* interstitially dissolved H at the Σ5 (210)[001] symmetric tilt GB of fcc Cu, coverage of 1 H per 0.14 nm² of grain boundary, loaded in tension perpendicular to the boundary at 0 K without Poisson contraction, 30-site bicrystal supercell with a smallest lateral dimension of 3.6 Å and boundaries separated by 12 Å, strain referenced to the pristine bicrystal's length: DFT (r2SCAN) (remark: not fully relaxed) radius of the largest void, to the nearest nucleus (at 15% strain) 2.4 Å, largest lateral slip between neighbouring atoms (at 15% strain) 1.6 Å